r2SCAN gives W substituting for Si at the (113) twin boundary in C54 TiSi2 (solute density 1.4 per nm², axis labels chosen so that a < b < c) (remark: not checked against measurements) a ΔE_seg, most stable site, referenced to the like site in bulk TiSi2 (negative for binding) of -1.81 eV.